DFT results

Calculations on a Zn atom (bonded to 4 O; 2.56 Å from the defect) at interstitial H (charge -1; as a hydroxyl; nearest metals Zn at 2.6 Å, Zn at 2.7 Å, Zn at 2.8 Å, In at 2.9 Å and In at 3.3 Å) in a-InGaZnO4 cooled at a rate of 270 × 10¹² K/s with r²SCAN (remark: such values missed their lab check; a learned potential made the glass; metals trap two of the electrons, and in HSE06 such forms are almost never as stable as charge +1; includes a lasting rearrangement of the glass) yield a quadrupole coupling C_Q of ⁶⁷Zn of 33.4 MHz and a field-gradient asymmetry η of 0.29.